{"formula": "rhombohedral Pt3Li", "sg": "No. 166", "xc": "PBEsol", "V/N [Å³/atom]": 14.0}
{"formula": "hexagonal Ta2PtAl3", "sg": "No. 194", "case": "(10-10) surface plane, film thickness 8.9 Å", "xc": "EAM (force field)", "surface energy per unit area [J/m^2]": 1.36}
{"formula": "cubic Sr3CaO4", "sg": "No. 221", "case": "As-for-O substitution (next to 2 Ca and 4 Sr), 1 out of 16", "xc": "mBEEF", "net magnetic moment of the simulation cell (spin only) [μ_B]": 0.998, "largest single-site spin moment (m_max) [μ_B]": 0.362}
{"formula": "PbMn2I6", "sg": "C2/m", "case": "sheet, 2 layers", "xc": "HSE12s", "ionization potential [eV]": 6.66}
{"formula": "Y3Ga2SnGe", "sg": "Cm", "xc": "AM05", "calculated band-gap energy [eV]": 0.00}
{"formula": "monoclinic HfTiNb2Co2Si4", "sg": "No. 8", "xc": "PBEsol", "formation energy per atom [eV per atom]": -0.83}
{"formula": "tetragonal ZnTe", "sg": "No. 136", "case": "(100) surface plane, film thickness 14.8 Å", "xc": "bond-order (force field)", "surface energy per unit area [J/m^2]": 0.47, "experiment": "ZnTe (F-43m): surface energy 0.56 J/m² ((110) face, fracture energy, fracture experiments)"}
{"formula": "tetragonal La2IrAu3Al4", "sg": "No. 115", "case": "neutral Ir antisite on the Al site (site 1 of 3), 30-site supercell, all Δμ = 0 relative to the elemental phases", "xc": "TM", "remark": "doubtful: it includes the strain energy of another functional's geometry", "defect formation enthalpy ΔHf [eV]": 1.82}